Computed values

ordered MgTe0.5Se0.5 (P-4m2), (112)-oriented surface by DFT-r2SCAN → surface energy σ 0.4 J/m^2
lead tin sulfide (PbSnS2) (Pmc2_1), (110)-oriented surface by r²SCAN+rVV10 → surface energy σ 0.4 J/m^2